First-principles data

GaPbO3 (space group P-31m), on the lattice of AlPbO3 / HSE06 / calculated E_gap: 1.32 eV
monoclinic InSbS4 (space group P2/m, no. 10) / HSE06+D3(BJ) / calculated E_gap: 1.18 eV